First-principles data

crystal	method	result
I-4 Ni<sub>3</sub>P (101) on a Pmmn Cu<sub>3</sub>Al (100) substrate	r²SCAN+rVV10	work of separation 3.27 J/m²; shortest distance across 2.26 Å; contact potential 0.0866 eV
La/InP (110) metal-semiconductor junction	r²SCAN	interface energy -3.86 J/m²